Simulation summary

Ti2Mo (P-3m1) / EAM (force field) / mean atomic volume: 17 Å^3/atom
Li3Au (Fm-3m) / PBE / density of states within about 0.2 eV of the Fermi energy: 0.337 states/eV per atom / average Fermi velocity: 7.122 10⁵ m/s